DFT results

[DFT (PBE)] Cu₂NI in I4̄m2: lowest zone-center optical phonon frequency (negative if imaginary) = 18.65 cm^-1
[DFT (PBE)] Zn₂InGaO₅ in P6₃/mmc, +3% biaxial strain in the (0001) plane: hole effective mass (harmonic mean over directions) = 3.008 m0, E_strained − E_unstrained = 14.45 meV per atom, direction-averaged in-plane stress σ_ip (positive for tension) = 6.100 GPa
[DFT (PBEsol)] GeSi4 in R3m, -1.5% biaxial strain in the (0001) plane (remark: doubtful: the gap is so narrow that the bands may be inverted): electron effective mass m* = 0.27 m0
[DFT (PBEsol)] Ag₂InScO₄ in P3̄m1: cell volume per atom = 14.1 Å^3/atom
[DFT (PBE)] Zr₁₀Al₃Sb₃ in P6̄2m, -1.2% biaxial strain in the (0001) plane: a = 8.286 Å, c = 5.753 Å, crystallographic density D_x = 6.594 g cm⁻³, average nearest-neighbor distance ⟨d_NN⟩ = 2.839 Å, shortest Sb–X distance (X in the first shell) = 2.875 Å, distance from antimony to the furthest atom in its first coordination sphere = 3.373 Å
[PBE+D3(BJ)] Sb₂S₃ (antimony sulfide) in C2/m: electron effective mass m* = 0.23 m0
[GFN1-xTB (tight binding)] Ge5Si in Imm2, +0.5% biaxial strain in the (001) plane (remark: doubtful: the gap is so narrow that the bands may be inverted): hole effective mass (harmonic mean over directions) = 0.053 m0
[PET-OMat-S (machine-learned potential)] Zr₂WPtSi₄ in Pm: incompressibility = 152 GPa
[DFT (r2SCAN)] ZrNbCN in P4/mmm, -1.5% uniaxial strain along [001] (remark: without LO-TO splitting): top zone-centre optical mode = 580 cm^-1
[PET-OMat-S (machine-learned potential)] ordered W₀.₃₇₅Mo₀.₆₂₅N in P3̄m1: lowest zone-center optical phonon frequency (negative if imaginary) = 56.89 cm^-1
[PBE0] Mg₃GaAlO₆ in R3m, +1.5% uniaxial strain along [0001]: computed lowest direct bandgap = 5.542 eV
[SevenNet-0 (machine-learned potential)] In2AlAsSb2 in Imm2, -1.5% biaxial strain in the (001) plane: lowest zone-center optical phonon frequency (negative if imaginary) = 43.65 cm^-1
[PET-OMat-S (machine-learned potential)] V5C2N3 in R-3m: C44 = 175.8 GPa
[mBJ] ordered ZnS₀.₆Se₀.₄ in R3m: computed energy band gap = 2.92 eV
[DFT (PBEsol)] PtNiCu₂ in R3m: a = 2.618 Å, c = 24.73 Å, crystallographic density D_x = 12.92 g cm⁻³, average nearest-neighbor distance ⟨d_NN⟩ = 2.509 Å
[DFT (r2SCAN)] TaNbMoP₃ in Amm2, +2% uniaxial strain along [100]: distance from niobium to the furthest atom in its first coordination sphere = 2.545 Å, mean transverse normal strain = -0.723 %